Computed values

Crystal & Space group & Case & Theory & Remark & Result \\
\hline
MgO & - & N atom occupying an O lattice site (NO), 1 × 10²⁰ cm⁻³ neutral defects, each with 1 unpaired spin & PBEsol (partly with r²SCAN force constants) + T-matrix and Boltzmann transport & the same calculation in r2SCAN missed its lab check; leaves out scattering by the defect's spin or reorientation; the change in the bonds probably reaches beyond the atoms calculated; sensitive to a small gap between the defect's levels & loss of lattice thermal conductivity (LTC) at 300 K 16 %; defect contribution to the thermal resistivity at 300 K 3.5 m K/kW \\
the reaction Ir(Cp)* → Ir(cyclo[CCHCHCHCH])* + H* on Ir(211) & - & - & optB88-vdW//rev-vdW-DF2 & the same calculation in rev-vdW-DF2 missed its lab check & transition-state energy relative to the adsorbed reactant 0.77 eV \\
amorphous InGaZnO₄ with a low mass density of 5.24 g cm⁻³ & - & Ga atom (with a share of the trapped electrons; neighbours O at 1.91, 1.93 and 1.94 Å; nearest metal Zn at 2.57 Å; 1.86 Å from the defect) at an O vacancy (charge 0; the missing O was bonded to 1 In, 2 Ga and 1 Zn; nearest metals Zn at 1.7 Å, Ga at 1.8 Å, Ga at 1.9 Å, In at 2.5 Å and Zn at 3.7 Å) & HSE06 on r²SCAN geometries & such values missed their lab check; a learned potential made the glass & C_Q (e²qQ/h) of ⁷¹Ga -17.8 MHz; asymmetry parameter η of the electric field gradient tensor 0.69 \\
an isolated pair of neutral Ca and Br atoms & - & lowest electronic state found & scalar-relativistic r²SCAN & - & E_HOMO at R = 2 Å -3.34 eV; E_HOMO at R = 2.2 Å -3.54 eV \\
GaN & - & V_Ga, charge state -3 & HSE06 hybrid DFT & a lower structure may have been missed; this charge state may not be the stable one & vacancy–N distance (3 nearest N atoms) 2.10 Å; radial distance r from the vacancy to its 4th nearest nitrogen atom 2.17 Å \\
bare (110) face of tungsten & - & reaction HfCp(NMe2)3 → C11H22HfN3* + H* (by C-H scission; HfCp(NMe2)3 = (cyclopentadienyl)tris(dimethylamido)hafnium) at a full inhibitor layer of CF3COOH (bound by CF3COOH → C2OF3* + O* + ½ H2; 3.4 per nm²), 1.48 nm² periodic slab, gas held at 10 Pa & transition-state theory on r²SCAN+rVV10 & not checked against measurements; the adsorbed precursor is ionized, so this holds only at about one per cell; with estimated vibrations & base-10 logarithm of the Arrhenius A factor for reaction from the adsorbed precursor state in s⁻¹ at 250 °C 8.2; base-10 logarithm of the unimolecular rate constant from the adsorbed state in s⁻¹ at 250 °C 11.0 \\
MgF₂(110) & - & reaction Mg* + F* + Hhfac(g) → Mg(hfac)* + HF(g) at a top Mg atom (originally bonded to 5 F), surface unit cell of 1.58 nm² & ωB97M-V//r²SCAN+rVV10 & not checked against measurements & reaction energy of the ligand uptake step -0.70 eV \\
fluorinated wurtzite ZnO (101̄0) surface with an F coverage of 11.9 nm⁻² & - & ligand transfer F* + GaCl3 → Cl* + GaFCl2, which hands Cl to a top Zn atom (originally bonded to 4 F and 1 O), surface unit cell of 1.34 nm² & ωB97M-V//r²SCAN+rVV10 & not checked against measurements; a surface atom is also pulled from its site; other bonds change too; the product has a lower form; the surface is metastable, as it has a lower form & ΔE (separated reactants → separated products) 1.13 eV; desorption energy of the gaseous reaction product 2.51 eV \\
the reaction Ru(tmm)(CO)3(g) → Ru(s) + 4 C(s) + 3/2 CO2(g) + 3/2 CH4(g) & - & tmm: trimethylenemethane & optB88-vdW//rev-vdW-DF2 & this method missed its lab check, putting depositions too far uphill & reaction energy (electronic) -3.28 eV; Gibbs free energy of reaction at 200 °C and 1 bar partial pressure of each gas -4.26 eV; Gibbs free energy of reaction at 300 °C and 1 bar partial pressure of each gas -4.45 eV; Gibbs free energy of reaction at 400 °C and 1 bar partial pressure of each gas -4.64 eV \\
4-layer MoSe₂ with AbA CaC AbA BaB stacking & - & stacking sequence read from the bottom up, capital letters denote anions & DFT-LDA & not checked against measurements & mean electrostatic potential at the atomic positions in layer 2 referenced to that in layer 1 (bottom layer counted first) 78.1 mV; mean electrostatic potential at the atomic positions in layer 3 referenced to that in layer 2 (bottom layer counted first) -64.4 mV; mean electrostatic potential at the atomic positions in layer 4 referenced to that in layer 3 (bottom layer counted first) -16.0 mV \\
Co & P6₃/mmc, #194 & cleavage fracture on a (0001) plane decorated with Cu_Co substitutional defects, Cu in the uncleaved crystal, Cu areal density 4.78 nm⁻², i.e. 1 per 4 primitive 2D cells, uncharged cell, interlayer spacing 1.98 Å at the cut & GGA-PBEsol & - & q_Bader(Cu) -0.11 e; nearest Cu–Co separation 2.461 Å; Cu magnetic moment 0.12 Bohr magnetons; sheet-normal dilatation 0.05 Å \\
vapor-phase conversion of ZrCl₄ and Zn(C₂H₅)₂ into Zr(C₂H₅)Cl₃ and Zn(C₂H₅)Cl by exchange of ligands & - & - & ωB97X-D3(BJ) & - & entropy of the singlet transition state relative to the separated reactants at 298 K and 1 bar -184.4 J/(mol K); ΔZPVE from the separated reactants to the singlet TS 3.5 kJ mol⁻¹ \\
TiSi & Pnma & N trapped at a vacancy of Si, N next to 5 Ti & PBEsol on rescaled r²SCAN geometries & not checked against measurements & binding energy Eb between the vacancy and the N interstitial (zero-point vibrations omitted, positive if binding is favourable) 2.49 eV; energy released when the vacancy captures an interstitial N atom (positive if exothermic, with r²SCAN zero-point correction) 2.49 eV \\
SnF₄(001) & - & reaction Sn(CH3)4* → Sn vacancy + Sn(CH3)4(g) at a top Sn atom (originally bonded to 6 F), surface unit cell of 1.65 nm² & r²SCAN+rVV10 & not checked against measurements; a state is an ion pair, not a neutral adsorbed molecule; a state may be metastable & desorption energy of the etching product 2.31 eV \\
the aqueous cleavage of the Si-O bond of Si(OH)3-OSiH3 (a cluster model of SiO2) by F⁻ & - & 1 further explicit water, etchant at 1 mol/L, associative path & DLPNO-CCSD(T)/CBS//B3LYP-D4 plus ωB97M-V/SMD solvation & this method missed its lab check; with so few waters the separated reactants lie too high, so the etchant seems too reactive & free energy of the pre-reaction complex with respect to the isolated reactants at 25 °C -16.3 kJ mol⁻¹; activation free energy from the separated reactants to the first transition state (Si–F bond formation) at 25 °C 5.4 kJ mol⁻¹; free energy of the adduct intermediate relative to the isolated reactants at 25 °C -20.9 kJ mol⁻¹; Gibbs free energy change ΔG on going from the separated reactants to the second TS (Si–O scission) at 25 °C 18.8 kJ mol⁻¹; ΔG(separated reactants → product complex) at 25 °C -1.8 kJ mol⁻¹ \\
reaction Al(EtCp)I* → Al(EtCp)* + I* on Al/Ni-terminated NiAl(110) & - & - & harmonic transition-state theory on RPBE//rev-vdW-DF2 & no saddle was found on the path & log10 of the reverse rate constant in s⁻¹ at 300 °C, per site at unit coverages 7.3 \\